Calculated properties

We ran r²SCAN (VASP) on substitutional Cu solute on the Al site at a coherent (111) twin boundary in Al<sub>3</sub>Sc (scandium trialuminide) in Pm-3m, no. 221 (mirror twin) (remark: not checked against measurements; no larger than its uncertainty) and found that its change in the fault energy per 1% of sites (of the Al sites, estimated for a dilute random solution) is 0.2 mJ/m².